cesium lead sulfide Cs2Pb2S3 in P2_1/c / r²SCAN+rVV10 / d_NN(Pb–S): 2.66 Å / d_NN(Cs–S): 3.44 Å
C14H13N3O3S in P21 / r²SCAN+rVV10 / d_NN(H–N): 1.01 Å / d_NN(C–H): 1.08 Å / d_NN(C–O): 1.25 Å / d_NN(C–N): 1.31 Å / shortest C–C distance: 1.38 Å / d_NN(O–S): 1.44 Å
Rh3SnTe5 in P2/m / r2SCAN meta-GGA / d_NN(Rh–Te): 2.60 Å / d_NN(Rh–Sn): 2.68 Å
ScPd6Ag intermetallic in P4/mmm / r2SCAN meta-GGA / shortest Pd–Pd distance: 2.79 Å / d_NN(Sc–Pd): 2.79 Å / d_NN(Pd–Ag): 2.80 Å